DFT results

Calculations on the Pd-Zn-Al compound PdZn2Al (P63/mmc, hexagonal) with DFT-PBEsol yield a mean atomic volume of 15.1 A^3/atom.
With PBEsol+DMFT, we obtain for the Nb-W-Co compound NbW2Co4 (I4mm, tetragonal) a largest long-lived d-shell local moment in the paramagnetic state of 1.157 Bohr magnetons, a maximum equal-time d-shell moment of 1.727 Bohr magnetons and a quasiparticle mass enhancement of 2.494.
With MACE-MPA-0 (machine-learned potential), we obtain for the U-Ru-Ni-Al compound U3Ru2NiAl3 (P-62m, hexagonal) a heat of formation of -0.36 eV per atom.
Calculations on AlNaSiSe4 (I-4, tetragonal) (at the lattice parameters of NaAlSiS4) with rSCAN (remark: doubtful) yield a hole effective mass (harmonic mean over directions) of 1.185 m_0.
With DFT-HSE06, we obtain for CsInBiH (P3m1) (+2% biaxial strain in the (0001) plane, other dimensions held) (remark: doubtful) a calculated electronic band gap of 0.35 eV.
Calculations on AuCs5O2Te (P4/mmm, tetragonal) (+0.75% [001] uniaxial strain) with DFT-PBEsol yield an onset energy of strong light absorption (abs. coeff. 10/μm) of 2.565 eV, an optical reflectivity at a wavelength of 589 nm of 16.41 %, a RI at 589 nm of 2.360, an absorption index k at 589 nm of 0.060, a RI at 193 nm of 1.571 and an absorption index k at 193 nm of 1.022.
Calculations on Cu2HgGeSTe3 (Cm) with DFT-PBEsol yield a heat of formation of -0.13 eV per atom.
With MACE-MPA-0 (machine-learned potential), we obtain for SrIr2In9 (P6/mmm) a Hill-averaged shear modulus G_H of 16.86 GPa, an aggregate Young's modulus Y (VRH) of 45.85 GPa, an elastic stiffness constant C11 of 86.96 GPa, an elastic stiffness constant C12 of 64.42 GPa, an elastic stiffness constant C13 of 38.24 GPa and an elastic stiffness constant C33 of 59.60 GPa.
Calculations on Sc5Co4Si (scandium cobalt silicide) (P4/mmm, tetragonal) with SevenNet-l3i5 (machine-learned potential) yield an elastic stiffness constant C44 of 22.13 GPa, a Hill-averaged Poisson ratio of 0.400, a polycrystalline longitudinal elastic wave velocity v_l of 5.285 km/s, a speed of sound (shear waves, polycrystal) of 2.155 km/s and an elastic Debye temperature θ_D of 288.9 K.
Calculations on SrPb2Br6 (strontium lead bromide) (R-3m, rhombohedral) (at the lattice parameters of CaPb2Br6) with DFT-HSE06 yield a calculated E_g^dir of 3.500 eV.
Calculations on Zr2Sn3Se10 (zirconium tin selenide) (C2/m, monoclinic) (+1.6% [010] uniaxial strain) with DFT (LDA) yield a DOS within ~0.4 eV of E_F of 0.170 states/eV per atom, an E_strained − E_unstrained of 1.928 meV per atom and a tension-positive uniaxial stress of 1.538 GPa.
With PET-OMAD-S (machine-learned potential), we obtain for Nb3MoAs6 (niobium molybdenum arsenide) (Cm, monoclinic) (under 9 GPa) a mean atomic volume of 16.8 A^3/atom.